PBEsol (partly with r2SCAN force constants) + T-matrix and Boltzmann transport run on alpha-Al2O3, P-for-Al substitution (PAl), charge state -2, off-center P, free-carrier scattering neglected, defect concentration 1×10²⁰ cm⁻³, directionally averaged (remark: the same calculation in r2SCAN missed its lab check on dopants that give free carriers; the defect's scattering is probably a little low) finished: suppression of the phonon thermal conductivity at 300 K = 30 %, excess thermal resistivity at 300 K = 12 m K/kW
r2SCAN run on a-InGaZnO (In:Ga:Zn = 1:1:2), Zn atom (bonded to 4 O; 3.40 Å from the defect) at an O vacancy (charge +2; the missing O was bonded to 2 In and 1 Ga; nearest metals In at 2.2 Å, Ga at 2.5 Å, In at 2.5 Å, Zn at 3.4 Å and In at 3.9 Å) (remark: such values missed their lab check; a learned potential made the glass; includes a lasting rearrangement of the glass) finished: nuclear quadrupole coupling constant C_Q of ⁶⁷Zn = 19.6 MHz, electric-field-gradient (EFG) asymmetry η = 0.18
r2SCAN+rVV10//rev-vdW-DF2 run on the reaction cyclo[C(CH2CH3)(O)CHCHCHCH]* → CH3CH2C(O)CHCHCHCH* on Co(0001) (remark: the same calculation in rev-vdW-DF2 missed its lab check) finished: barrier height from the adsorbed reactant to the transition state = 0.64 eV
r2SCAN with HSE06 band edges run on zinc-blende GaAs (F-43m), F on As's site (remark: a further charge may be stable) finished: highest stable charge state = 2 e, lowest stable net charge = 0.00 e
PBE0-D3(BJ)//ωB97X-D3(BJ) run on gas-phase dissociative electron attachment e⁻ + BF3(PMe3) → BF2(PMe3) + F⁻ (remark: not checked against measurements) finished: 0 K thermochemical threshold energy = 3.47 eV
RPBE run on Al substituting for Cu at the asymmetric 37° grain boundary (-4 -3 5)/(-1 0 1) in θ-CuAl2, areal antisite concentration of 3.47 nm⁻², lowest-energy geometry obtained (remark: not checked against measurements) finished: segregation energy averaged over the antisite atoms (from a substitutional site in bulk CuAl2, negative = favourable) = -0.39 eV
r2SCAN+rVV10 run on one Zn atom on free-standing monolayer 1H-WSe2 with two neighbouring Se vacancies in the upper face, at the transition state for passing through finished: deformation energy of the sheet = 4.43 eV
r2SCAN+rVV10 run on (001) surface of SnF4, ligand transfer F* + SiCl2(CH3)2 → Cl* + SiFCl(CH3)2, which hands Cl to a top Sn atom (originally bonded to 6 F), 1.65 nm² surface cell finished: Cl-Sn distance of the newly formed bond in the product = 2.27 Å
LAK on r2SCAN geometries run on a-InGaZnO (In:Ga:Zn = 2:2:1), O atom (bonded to 2 In and 1 Ga; 1.87 Å from the defect) at interstitial H (charge -1; as a hydroxyl; nearest metals Ga at 2.6 Å, In at 2.6 Å, Ga at 2.6 Å, In at 2.7 Å and Ga at 3.1 Å) (remark: such values missed their lab check; a learned potential made the glass; it may ionize in a larger cell; metals trap two of the electrons, and in HSE06 such forms are almost never as stable as charge +1) finished: C_Q(¹⁷O) = 3.48 MHz
scalar-relativistic ωB97M-V run on an isolated pair of neutral Cs and La atoms, lowest electronic state found, head-on collision, by centre-of-mass energy (remark: not checked against measurements) finished: turning-point distance for a collision energy of 1 eV = 2.587 Å, turning-point distance for a collision energy of 3 eV = 2.366 Å, turning-point distance for a collision energy of 10 eV = 2.058 Å, turning-point distance for a collision energy of 30 eV = 1.736 Å, turning-point distance for a collision energy of 100 eV = 1.371 Å, turning-point distance for a collision energy of 300 eV = 1.040 Å
r2SCAN+rVV10 run on amorphous SiO2 surface bearing 4.1 OH per square nanometre, etch step (*O)3SiF + HF(g) + HF(g) → (*O)2SiF2 + *OH + HF(g) (HF breaking the Si-O back bond, with a second HF as the proton's relay), Si site with initial d(Si–F) = 1.59 Å and d(Si–O) = 1.60, 1.62, 1.63 Å, 1.45 nm² supercell (remark: one patch of a glass that a learned potential made; one site of one small amorphous model; the reference surface relaxed to a lower form; the surface is metastable, as it has a lower form) finished: QTAIM charge of the reacting Si atom in the transition state = 3.37 e, QTAIM charge of the reacting O atom in the transition state = -1.59 e
HSE06 (relaxed in HSE06) + transition-state theory with r2SCAN prefactors run on oxygen vacancy (V_O) in low-density amorphous InGaZnO4 (ρ = 5.53 g/cm³), mean across sites (remark: a learned potential made the glass; not checked against measurements) finished: order of magnitude (log10) of the per-second rate of the vacancy's lowest-barrier move at 100 °C, charge state +2 = 3.7, order of magnitude (log10) of the per-second rate of the vacancy's lowest-barrier move at 250 °C, charge state +2 = 6.3, order of magnitude (log10) of the per-second rate of the vacancy's lowest-barrier move at 400 °C, charge state +2 = 7.8
LAK run on interstitial Cl in an amorphous SiO2 stack with Mo(110) electrodes on both sides and 1.8 extra O per nm², 1.9 Å from the outermost electrode layer at interface 1, areal density 8.9×10¹³ cm⁻² (remark: one site in one model) finished: Bader electron transfer from the defect to the electrode = -0.58, qB(Cl), the net Bader charge = -0.65 e
r2SCAN+rVV10 run on clean (110)-oriented NiAl surface, O atom (bonded to 2 O) of intact adsorbed O3, adsorbate coverage of 1.08 per nm² (remark: at best metastable, as a reacted form is lower) finished: d_O-O = 1.47 Å, z coordinate relative to the highest non-hydrogen atom of the slab without adsorbate = 2.2 Å
scalar-relativistic ωB97M-V run on tin–tantalum neutral-atom pair in isolation, classical trajectories on the repulsive branch of the lowest potential curve found, at the stated c.m. energy (remark: not checked against measurements) finished: σm at 100 eV = 5.56 Å², σm at 300 eV = 3.58 Å², σm at 1000 eV = 2.05 Å², σm at 3000 eV = 1.16 Å²
ωB97M-V//r2SCAN+rVV10 run on amorphous HfO2 with 6.7 OH per nm², reaction O-H* + Hf(NEtMe)4 → O-Hf(NEtMe)3* + HNEtMe (Hf(NEtMe)4 = tetrakis(ethylmethylamido)hafnium) at a full inhibitor layer of bis(dimethylamino)dimethylsilane (bound by SiMe2(NMe2)2 + H* → SiC4H12N* + C2H7N; 1.7 per nm²), less one molecule per cell,, 1.19 nm² cell (remark: not checked against measurements; one patch of a glass that a learned potential made; other bonds change too) finished: transition-state energy referenced to the reactants at infinite separation = -1.56 eV, transition-state energy difference between the inhibited and uninhibited surfaces (inhibited − uninhibited, each at its best site) = 0.69 eV, ΔE, separated reactants → adsorbed products = -1.62 eV, reaction energy from the separated reactants to the separated products = -2.59 eV